First-principles data

bare Co(0001), O atom (bonded to S, and to Co of the surface) of intact adsorbed MeSO3H, coverage 1.19 per nm² by r2SCAN ΔSCF on r2SCAN+rVV10 geometries (remark: not checked against measurements; at best metastable, as a reacted form is lower) -> core-level O 1s binding-energy shift (relative to O bonded to S in gaseous MeSO3H, 1.43 Å from its heavy neighbour, after adding the adsorbate-free surface's work function) -1.38 eV, initial-state part of the O 1s shift (relative to O bonded to S in gaseous MeSO3H, 1.43 Å from its heavy neighbour, after adding the adsorbate-free surface's work function) 1.20 eV, final-state (screening) part of the O 1s shift (relative to O bonded to S in gaseous MeSO3H, 1.43 Å from its heavy neighbour, after adding the adsorbate-free surface's work function) -2.58 eV
amorphous InGaZnO$_4$ quenched at 270 K/ps, O atom (neighbours Ga at 1.84 Å (which has 4 O), Zn at 1.86 Å (4 O), Zn at 1.94 Å (4 O); 2.43 Å from the defect) at an O vacancy with one H 2.1 Å away (charge -1; as H on metal; the missing O was bonded to 1 Ga and 3 Zn; the metals nearest to the vacant site are Ga at 1.7 Å, Zn at 1.8 Å, Zn at 2.0 Å, Zn at 2.6 Å and Zn at 2.7 Å) by LAK ΔSCF on r2SCAN geometries (remark: not checked against measurements; a learned potential made the glass; it may ionize in a larger cell; metals trap two of the electrons, and in HSE06 such forms are almost never as stable as charge +1; includes a lasting rearrangement of the glass; without the cell's charged background, about 0.2 eV higher per unit of positive charge) -> O 1s core-level binding energy shift relative to the O average in the defect-free film -0.22 eV
amorphous SiO2 with 4.1 OH per nm², O atom (in a molecule with no bond to the surface; bonded to C; accepting 2 H bonds from O) of intact adsorbed HCHO, coverage 0.69 per nm² by HSE06 ΔSCF on r2SCAN+rVV10 geometries (remark: not checked against measurements; one small patch, and a learned potential made the glass; the surface is metastable, as it has a lower form; at best metastable, as a reacted form is lower; less sure, as electrons probably drifted into a level that the hole pulls down) -> O 1s XPS chemical shift referenced to the O atom bonded to C in the free HCHO molecule 0.26 eV
amorphous GaZnO_x (Ga/Zn = 1/1), O atom (neighbours Ga at 1.83 Å (which has 4 O), Ga at 1.90 Å (4 O), Ga at 1.93 Å (5 O)), pristine structure from quench run 7 by r2SCAN ΔSCF (remark: not checked against measurements; a learned potential made the glass) -> O 1s core-level binding energy shift relative to the O average in the defect-free film 0.48 eV